Q: What does HSE06 hybrid DFT give for a substitutional yttrium impurity at the boron site (Y_B) in c-BN?
A: The highest stable charge q is 1 e and the minimum stable charge state is 0.00 e.

Task: estimate the HSE06 on r2SCAN geometries result for interstitial H (charge 0; as H on metal; nearest metals Zn at 1.6 Å, In at 2.2 Å, Ga at 2.5 Å, Ga at 3.1 Å and Ga at 3.2 Å) in amorphous In-Ga-Zn oxide (In:Ga:Zn = 1:3:2) (remark: not checked against measurements; a learned potential made the glass; the structure isn't a minimum in HSE06; this form is never the stable one in HSE06).
Answer: square root of the second central moment of the full EPR spectrum due to In, Ga and H hyperfine interactions 11.6 mT, standard deviation of the full EPR spectrum due to In, Ga and H hyperfine splittings excluding the largest-contributing nucleus 6.9 mT and PR_spin (fraction of cell, ≈170 atoms) 0.052

Task: estimate the r2SCAN + T-matrix and Boltzmann transport result for a substitutional hafnium impurity at the aluminum site (Hf_Al) in corundum (Al2O3) (uncharged, spin moment 1 μB per defect, 1e20 defects per cm³) (remark: this method missed its lab check; leaves out scattering by the defect's spin or reorientation).
Answer: ⟨τph-def⁻¹⟩ at 2 THz (mass difference only) 3.8 ns⁻¹, ⟨τph-def⁻¹⟩ at 3 THz (mass difference only) 57 ns⁻¹, ⟨τph-def⁻¹⟩ at 4 THz (mass difference only) 550 ns⁻¹, ⟨τph-def⁻¹⟩ at 6 THz (mass difference only) 90 ns⁻¹, ⟨τph-def⁻¹⟩ at 8 THz (mass difference only) 71 ns⁻¹ and ⟨τph-def⁻¹⟩ at 12 THz (mass difference only) 43 ns⁻¹

Q: What does detailed balance with unit sticking on r2SCAN+rVV10//rev-vdW-DF2 give for adsorbed PH3 on Si-terminated tetragonal MoSi2(112) (remark: the same calculation in rev-vdW-DF2 missed its lab check on binding energies)?
A: The log₁₀ of the desorption rate coefficient in s⁻¹ at 200 °C is 8.1, the log₁₀ of the desorption rate coefficient in s⁻¹ at 300 °C is 9.3 and the log₁₀ of the desorption rate coefficient in s⁻¹ at 400 °C is 10.1.

Q: What does transition-state theory on ωB97M-V//r2SCAN+rVV10 give for H2 adsorbed on a full inhibitor layer of methanesulfonic acid (bound by MeSO3H + OH* → CH3SO3* + H2O; 0.7 per nm²) on SiOCH model surface of methylated a-SiO2 (2.8 Si-CH3/nm², 1.4 OH/nm²) (surface cell area 1.45 nm², p = 10 Pa) (remark: r2SCAN+rVV10 missed its lab check on layers' densities and losses; one patch of a glass that a learned potential made; the slab may have a lower form)?
A: The log10(θ) at adsorption-desorption equilibrium for the intact molecule, 250 °C, reactions ignored is -6.7.

Task: estimate the LAK + Landauer transport result for the Σ27 (115)[1-10] symmetric tilt grain boundary in CsCl-type IrAl (remark: the same calculation in r2SCAN missed its lab check on pure metals' clean boundaries).
Answer: RA 11.8 fΩ m², average electron reflection coefficient 77.1 % and ballistic Landauer conductance per unit area 0.06538 ×10¹⁵ S/m²

Task: estimate the HSE06-D3//r2SCAN+rVV10 result for MoO2Cl2 adsorbed on Si(110), with one H on each top Si atom (coverage 0.80 per nm², intact) (remark: not checked against measurements; at best metastable, as a reacted form is lower in r2SCAN+rVV10).
Answer: adsorption energy E_ads (negative = exothermic) -0.51 eV

Task: estimate the r2SCAN with a full core hole result for an O atom (neighbours Ga at 1.87 Å (which has 4 O), In at 2.12 Å (5 O), In at 2.15 Å (5 O)) in amorphous In-Ga-Zn oxide (In:Ga:Zn = 2:2:1) (defect-free, quenched sample 2, 1 eV broadening, energy scale calibrated to ZnO's measured peak) (remark: not checked against measurements; a learned potential made the glass).
Answer: O K-edge absorption cross section at the 1st of 4 peaks 1.10 Mb, σ_peak (O K-edge, 2nd of 4 peaks) 0.60 Mb, oxygen K-edge X-ray absorption cross section at peak 3 of 4 0.71 Mb and O K-edge absorption cross section at the 4th of 4 peaks 0.43 Mb

Q: What does r2SCAN meta-GGA give for regular Hf-O bond near the a-HfO2/a-InGa3Zn2O8 interface (1.6 Å into the amorphous HfO2 from interface 2, total charge 0, reaction: Hf-O + HF → Hf-F + H-O) (remark: one path at one site in one model; not checked against measurements)?
A: The final-state energy, EFS, with the bare neutral site and HF in the gas phase as the energy zero is -0.51 eV.

Q: What does transition-state theory on r2SCAN+rVV10 give for methoxo(methyl)bis(methylcyclopentadienyl)hafnium adsorbed on a full inhibitor layer of acetic acid (bound by AcOH → C2H3O2* + ½ H2; 7.4 per nm²), less one molecule per cell, on bare W(110) slab (surface cell area 1.48 nm², p = 10 Pa) (remark: not checked against measurements; with estimated vibrations)?
A: The log10(θ) at adsorption-desorption equilibrium for the intact molecule, 250 °C, reactions ignored is -10.5.

Task: estimate the r2SCAN-D4//ωB97X-D3(BJ) result for gaseous PbMe4 (name: tetramethyllead) (remark: not checked against measurements).
Answer: vertical ionization energy 8.67 eV and adiabatic ionization energy (AIE) 7.89 eV

Q: What does scalar-relativistic r2SCAN give for an isolated Mn⁰–Co⁰ atom pair (lowest electronic state found, interaction energy divided by the bare nuclear Coulomb repulsion) (remark: not checked against measurements; r2SCAN's free Co atom has a configuration that isn't the lowest in CCSD(T))?
A: The φ(r = 1.4 Å) is 0.000866, the φ(r = 1.5 Å) is 0.000477, the φ(r = 1.6 Å) is 0.000246, the φ(r = 1.8 Å) is -7.43e-05 and the φ(r = 2 Å) is -0.000220.